Simulation summary

Task: estimate the r2SCAN+rVV10 result for PtRuF6 in R-3.
Answer: crystal density 6.71 g/cm3, E_hull (compound itself excluded from the hull) 91 meV atom⁻¹ and atomisation energy per atom 3.86 eV atom⁻¹